First-principles data

Calculations on a neutral vacant Se site (Va_Se) (site 1 of 4) in MoW2TaSe8 (P-6m2, No. 187) (36-atom cell, from the pure elements) with r2SCAN-L (remark: doubtful: it includes the strain energy of another functional's geometry) yield a ΔEf of 2.95 eV. With optB86b-vdW, we obtain for a neutral Au interstitial in K4AgAuP2 (C2/m) (32-atom cell, from the pure elements) (remark: doubtful: it includes the strain energy of another functional's geometry) a ΔEf of 1.43 eV. With GGA-PBEsol, we obtain for a neutral Sc-on-Ir antisite in Sc3Ir2In3 (P-62m) (24-atom cell, from the pure elements) a ΔEf of 1.89 eV. With GGA-PBEsol, we obtain for neutral interstitial H (H_i) in Fischer's salt (CoK3N6O12) (44-atom cell, from the pure elements) a ΔEf of 0.54 eV. Calculations on a neutral vacant O site (Va_O) (site 6 of 9) in Sc2Y2La2O9 (Cm, No. 8) (30-atom cell, from the pure elements) with HSE06 hybrid DFT (remark: doubtful: it includes the strain energy of another functional's geometry) yield a ΔEf of 6.26 eV. Calculations on a neutral vacant N site (Va_N) (site 1 of 2) in CuK3C4N4 (R3c, No. 161) (24-atom cell, from the pure elements) with r2SCAN meta-GGA yield a ΔEf of 5.59 eV. With DFT-LDA, we obtain for a neutral As vacancy in Ni9Ge2As (P4/mmm) (48-atom cell, from the pure elements) (remark: doubtful: it includes the strain energy of another functional's geometry) a ΔEf of 2.86 eV. With r2SCAN+SOC, we obtain for a neutral Zn-on-Hg antisite (Zn_Hg) (site 1 of 2) in Zn2HgS3 (R3, No. 146) (24-atom cell, from the pure elements) a ΔEf of -1.57 eV. With OFR2, we obtain for a neutral vacant vanadium site (Va_V) (next to 8 Ru) in Ru6V5Si (Cmmm, No. 65) (36-atom cell, from the pure elements) (remark: doubtful: it includes the strain energy of another functional's geometry) a ΔEf of 1.48 eV. With vdW-DF3-opt2, we obtain for a neutral native In interstitial (In_i) in Bi4InSe7 (P-3m1, No. 164) (36-atom cell, from the pure elements) (remark: doubtful: it includes the strain energy of another functional's geometry) a ΔEf of 0.47 eV. With r2SCAN+D3(BJ), we obtain for a neutral Cu interstitial in PtS2O8 (C2/m) (33-atom cell, from the pure elements) a ΔEf of -0.44 eV. With MACE-MPA-0 (machine-learned potential), we obtain for a neutral vacant Nb site (Va_Nb) (site 1 of 2) in Nb2ZrN3 (R32, No. 155) (48-atom cell, from the pure elements) a ΔEf of 2.55 eV. With r2SCAN meta-GGA, we obtain for a neutral vacant Ti site (Va_Ti) (site 2 of 2) in Ti3HfN4 (I4/mmm, No. 139) (32-atom cell, from the pure elements) a ΔEf of 2.83 eV. Calculations on a neutral Hf-on-Ta antisite (Hf_Ta) in TaHfS2Te2 (P3m1, No. 156) (24-atom cell, from the pure elements) with N12 (remark: doubtful: it includes the strain energy of another functional's geometry) yield a ΔEf of -1.66 eV. With GGA-PBEsol, we obtain for a neutral vacant Ni site (Va_Ni) in NiScLaP2 (P6_3mc, No. 186) (30-atom cell, from the pure elements) a ΔEf of 1.38 eV. Calculations on a neutral La vacancy in La2Ni2Ga (Cmmm) (30-atom cell, from the pure elements) with HSE06 hybrid DFT (remark: doubtful: it includes the strain energy of another functional's geometry) yield a ΔEf of 3.13 eV. Calculations on a neutral vacant Rh site (Va_Rh) (site 2 of 2) in Rh2Sb (Pnma, No. 62) (24-atom cell, Rh-rich) with r2SCAN meta-GGA yield a ΔEf of 0.50 eV. Calculations on a neutral native Ni interstitial (Ni_i) in RhNiKCl6 (P312, No. 149) (27-atom cell, from the pure elements) with GGA-PBEsol yield a ΔEf of 1.88 eV. Calculations on a neutral Se vacancy (site 2 of 2) in MoSeTe (P-3m1) (36-atom cell, from the pure elements) with r2SCAN+rVV10 yield a ΔEf of 3.55 eV. Calculations on a neutral vacant Pt site (Va_Pt) (7-fold site) in PdPt8CaSr2 (C2/m, No. 12) (36-atom cell, from the pure elements) with HSE06 hybrid DFT (remark: doubtful: it includes the strain energy of another functional's geometry) yield a ΔEf of 1.87 eV. Calculations on a neutral vacant Al site (Va_Al) (next to 9 Al and 3 Ga) in Al3Ga2 (R-3m, No. 166) (65-atom cell, Al-rich) with PET-OMat-S (machine-learned potential) yield a ΔEf of 0.41 eV. With GGA-PBEsol, we obtain for neutral interstitial H (H_i) in W4YO12 (I4/mmm, No. 139) (34-atom cell, from the pure elements) (remark: doubtful: a missing or small moment may come from starting with too little spin, or none) a ΔEf of 3.10 eV. Calculations on a neutral vacant Ni site (Va_Ni) in Al3NiCo2 (P3m1, No. 156) (54-atom cell, from the pure elements) with BEEF-vdW (remark: doubtful: it includes the strain energy of another functional's geometry) yield a ΔEf of 1.53 eV. Calculations on a neutral Cr-on-Ir antisite (Cr_Ir) (site 2 of 2) in Ir6CrTi (P-6m2, No. 187) (24-atom cell, from the pure elements) with PET-OMat-S (machine-learned potential) yield a ΔEf of 0.55 eV. With HSE06 hybrid DFT, we obtain for a neutral vacant W site (Va_W) in W2Ta5 (R-3m, No. 166) (28-atom cell, W-rich) (remark: doubtful: it includes the strain energy of another functional's geometry) a ΔEf of 3.43 eV. With GGA-PBEsol, we obtain for a neutral vacant Se site (Va_Se) (next to 1 Cd and 3 Mg) in Zn2Cd2MgSe5 (R3m, No. 160) (40-atom cell, from the pure elements) a ΔEf of 3.24 eV. With HSE06 hybrid DFT, we obtain for a neutral vacant Cu site (Va_Cu) (11-fold site) in Cu5AgP (P4/mmm, No. 123) (28-atom cell, from the pure elements) (remark: doubtful: it includes the strain energy of another functional's geometry) a ΔEf of 0.61 eV. With GGA-PBEsol, we obtain for a neutral La interstitial in La2Ru3RhGe4 (P-4m2) (30-atom cell, from the pure elements) a ΔEf of 5.13 eV. Calculations on a neutral Sc-on-Cu antisite (Sc_Cu) in Al3Cu2NiZrSc2 (Amm2, No. 38) (36-atom cell, from the pure elements) with HSE06 hybrid DFT (remark: doubtful: it includes the strain energy of another functional's geometry) yield a ΔEf of 2.62 eV. Calculations on a neutral Pb-on-Ge antisite (Pb_Ge) in PbGe2Br6 (R-3m, No. 166) (36-atom cell, from the pure elements) with rVV10 yield a ΔEf of -0.85 eV. Calculations on a neutral vacant Al site (Va_Al) in MgCu2-type Al2Pu (24-atom cell, Pu-rich) with AM05 (remark: doubtful: it includes the strain energy of another functional's geometry) yield a ΔEf of 0.38 eV. Calculations on a neutral Ir vacancy (site 3 of 3) in La2Ir4AsP3 (P-4m2) (30-atom cell, from the pure elements) with MACE-MPA-0 (machine-learned potential) yield a ΔEf of 1.25 eV.